Compound, Symmetry, System, Theory, Result, observed
Fe2S3, R-3c, -, DFT (PBE), unit cell dimension a 5.836 Å; length of lattice vector c 14.01 Å, -
ordered In₀.₆Al₀.₄P₀.₆As₀.₄, No. 160, -, DFT (PBE), unit cell dimension a 4.145 Å; length of lattice vector c 50.92 Å; ρ_calc 4.217 g/cc; average nearest-neighbor distance 2.505 Å; minimum interatomic distance 2.374 Å, -
aluminium tantalate (AlTaO₄), No. 13, "Zr substituting for Ta (Zr_Ta), on 1 of 4 sublattice sites", DFT (PBEsol), unit cell dimension a 4.565 Å; unit-cell edge length b 5.454 Å; length of lattice vector c 4.925 Å; average of the 6 shortest interatomic distances from the doping site 2.101 Å; ΔV/V (per-atom volumes) 1.456 %, -
A15 niobium stannide, -, -, DFT (r2SCAN), unit cell dimension a 5.302 Å, "a = 5.3 Å (cubic, 300 K, X-ray diffraction)"